{"formula": "Sr3In3Sn2", "sg": "Cmcm", "xc": "r²SCAN", "EFG Vzz (Sn) [×10²¹ V/m²]": -6.47, "Sn quadrupolar asymmetry parameter ηQ": 0.75}
{"formula": "As1 Cu1 Se3 Tl1", "sg": "P21/m, No. 11", "xc": "r2SCAN+rVV10", "PDOS(EF) of thallium 6s orbitals per eV per atom of Tl": 0.099, "PDOS(EF) of thallium 6p orbitals per eV per atom of Tl": 0.062, "PDOS(EF) of copper 3d orbitals per eV per atom of Cu": 0.44, "PDOS(EF) of arsenic 4s orbitals per eV per atom of As": 0.17, "PDOS(EF) of arsenic 4p orbitals per eV per atom of As": 0.045, "PDOS(EF) of selenium 4p orbitals per eV per atom of Se": 0.51}